## amorphous SiO2 with 4.1 OH per nm², reaction CCTBA → Co2(CO)5(C6H10)* + CO (CCTBA = dicobalt hexacarbonyl tert-butylacetylene), 1.45 nm² cell, gas at 10 Pa
transition-state theory on rev-vdW-DF2//r2SCAN+rVV10 results
remark: not checked against measurements; one patch of a glass that a learned potential made; the slab has a lower form
Arrhenius desorption energy E$_{des}$ of the gaseous product, T = 250 °C: 0.12 eV
250 °C desorption rate constant of the gaseous product, as log10(k/s⁻¹): 12.8

## bare Ru(0001), reaction [C4H10O3P]H* + Ru(EtCp)(dmpd) → [C4H10O3P]Ru(EtCp)* + Hdmpd (Ru(EtCp)(dmpd) = (2,4-dimethylpentadienyl)(ethylcyclopentadienyl)ruthenium) at a full inhibitor layer of butylphosphonic acid (bound by BuPO3H2 → PC4H10O3* + ½ H2; 5.7 per nm²), 1.57 nm² cell, gas at 10 Pa
transition-state theory on rev-vdW-DF2//r2SCAN+rVV10 results
remark: not checked against measurements; from a constrained structure, not a true saddle; the reference layer relaxed to a lower form; with estimated vibrations
Arrhenius activation energy referenced to the adsorbed state at 250 °C: 7.09 eV
log10(k/s⁻¹) from the adsorbed state at 250 °C: -54.3
decadic logarithm of the reaction probability per incident molecule at 250 °C: -69.1

## theta-Al$_{2}$O$_{3}$, V$_\text{O}$, charge -1, spin 1/2, on the O site with 3 Al at a mean 1.79 Å, about Cs symmetry, nucleus: O with 3 Al at 1.81 to 1.86 Å, 4.18 Å from the atom with the most spin, mean of 2 alike
HSE06 results
local p-channel spin population (PAW-sphere projection): 0.014 electrons

## InGaZnO4 (P2/m), vacancy of In, with its cations ordered, on the In site with 6 O neighbours at a mean 2.19 Å, net spin 2 μB at charge -1 and 1 μB at charge -2
HSE06 results
remark: one charge is never the lowest (negative U)
offset ΔQ of the potential energy curve minima for charge states -1 and -2: 2.94 amu^½ Å
largest single-atom relaxation between charge states -1 and -2: 0.19 Å